First-principles data

formula	system	theory	remark	result
MgO(100) (clean surface)	F atom (bonded to 2 Mg of the surface) of reacted F2 (split into 2 × F (on Mg)), adsorbate coverage of 0.71 per nm²	r2SCAN ΔSCF on r2SCAN+rVV10 geometries	not checked against measurements; other products may be lower	F 1s core-level shift with respect to F bound to another F in gaseous F2 -8.84 eV; initial-state part of the F 1s XPS chemical shift relative to fluorine bonded to one neighboring fluorine in F2 vapor -6.85 eV; final-state contribution to the F 1s core-level shift relative to F bonded to F in gas-phase F2 -1.99 eV
bare W(110)	reaction HfCl4 → HfCl3* + Cl* at a full inhibitor layer of HCOOH (bound by HCOOH → CHO2* + ½ H2; 7.4 per nm²), less one molecule per cell,, 1.48 nm² cell	optB88-vdW//r2SCAN+rVV10	not checked against measurements	TS energy relative to separated reactants -0.70 eV; activation energy from the adsorbed state 1.05 eV; change in transition-state energy due to the inhibitor (inhibited − uninhibited, most favorable site on each) 1.74 eV; reaction energy to the adsorbed products, relative to the separated reactants -0.77 eV